According to r2SCAN meta-GGA, a Ni_Ag center (site 2 of 3) in trigonal Ag2Cu in P-3m1, no. 164 (1 in 24) has a lattice parameter along the a axis of 2.812 Å, a length of lattice vector c of 20.07 Å, an average distance from the dopant site to its 12 nearest neighbors of 2.821 Å and a volume change per atom of -1.333 %. According to r2SCAN meta-GGA, Fr2BiF6 in P-3m1 has a lattice parameter along the a axis of 6.626 Å, a length of lattice vector c of 5.100 Å, a ρ_calc of 6.584 g/cm³, a mean nearest-neighbour (NN) spacing of 2.367 Å and a smallest interatomic separation of 2.141 Å. At the GGA-PBEsol level, a Fe_Cu center in tetragonal NbIr2Cu in I4/mmm, no. 139 (12.5% Fe) shows a lattice parameter along the a axis of 3.931 Å, a length of lattice vector c of 7.366 Å, an average distance from the dopant site to its 12 nearest neighbors of 2.713 Å and a volume change per atom of -0.034 %. At the GGA-PBEsol level, a (001) slab of CaRuO3 (about 8 Å thick) (remark: doubtful) shows a lattice parameter along the a axis of 5.535 Å, a unit-cell parameter b of 7.590 Å, a mean nearest-neighbour (NN) spacing of 1.998 Å and a vertical distance between the top and bottom atoms of 7.053 Å. At the r2SCAN meta-GGA level, Cs substituting for Ba in BaHgSnS4 in Ama2 (1 in 4) shows a lattice parameter along the a axis of 11.12 Å, a unit-cell parameter b of 11.05 Å, a length of lattice vector c of 6.720 Å, an average distance from the dopant site to its 8 nearest neighbors of 3.505 Å and a volume change per atom of 3.060 %. At the r2SCAN meta-GGA level, cubic LiLuNiGe in F-43m, no. 216 shows a lattice parameter along the a axis of 6.167 Å. According to r2SCAN meta-GGA, an Ag_Cu center in rhombohedral BaPdCuSi in R3m, no. 160 (25% Ag) has a lattice parameter along the a axis of 4.299 Å, a length of lattice vector c of 16.98 Å, an average distance from the dopant site to its 6 nearest neighbors of 2.674 Å and a volume change per atom of 2.048 %. According to r2SCAN meta-GGA, Mo substituting for Zr (site 4 of 4) in ZrTiN2 in P4mm (25% Mo) has a lattice parameter along the a axis of 3.112 Å, a length of lattice vector c of 17.56 Å, an average distance from the dopant site to its 6 nearest neighbors of 2.210 Å and a volume change per atom of -2.742 %. At the r2SCAN meta-GGA level, rhombohedral Ni2AuSn2Sb2 in R-3m, no. 166 shows a lattice parameter along the a axis of 4.303 Å, a length of lattice vector c of 26.51 Å, a ρ_calc of 9.319 g/cm³, a mean nearest-neighbour (NN) spacing of 2.670 Å and a smallest interatomic separation of 2.592 Å. According to r2SCAN meta-GGA, a Cd_Al center in CsCl-type PdAl (1 in 16) has a lattice parameter along the a axis of 3.065 Å, an average distance from the dopant site to its 8 nearest neighbors of 2.760 Å and a volume change per atom of 1.301 %. According to r2SCAN meta-GGA, a Sr_Ca center in cubic perovskite RbCaH3 (1 in 8) has a lattice parameter along the a axis of 4.552 Å, an average distance from the dopant site to its 6 nearest neighbors of 2.358 Å and a volume change per atom of 2.470 %. At the GGA-PBEsol level, a (100) film of Ca2AlF8 (about 13 Å thick (on the ordered crystal's own axes)) shows a lattice parameter along the a axis of 4.493 Å, a unit-cell parameter b of 7.045 Å, a mean nearest-neighbour (NN) spacing of 1.958 Å and a vertical distance between the top and bottom atoms of 11.10 Å. At the r2SCAN meta-GGA level, a Fe_Pt center in tetragonal NbRhPtCu in I-4m2, no. 119 (1 in 8) shows a lattice parameter along the a axis of 3.924 Å, a length of lattice vector c of 7.480 Å, an average distance from the dopant site to its 12 nearest neighbors of 2.701 Å and a volume change per atom of -0.543 %. According to r2SCAN meta-GGA, an I_Te center (4-fold site) in monoclinic Sc4GeTe4 in C2/m, no. 12 (1 in 24) has a lattice parameter along the a axis of 13.68 Å, a unit-cell parameter b of 4.075 Å, a length of lattice vector c of 10.09 Å, an average distance from the dopant site to its 4 nearest neighbors of 3.037 Å and a volume change per atom of -0.014 %. At the r2SCAN meta-GGA level, In2Ga2Al3P7 in P1 shows a lattice parameter along the a axis of 3.946 Å, a unit-cell parameter b of 5.582 Å and a length of lattice vector c of 14.26 Å. At the r2SCAN meta-GGA level, Ti3Nb2W2N7 in P3m1 shows a lattice parameter along the a axis of 2.889 Å and a length of lattice vector c of 19.66 Å.